CrB-type NiB by r2SCAN meta-GGA → theoretical bandgap energy 0.00 eV [measured: band gap 0 eV (metallic, no gap)]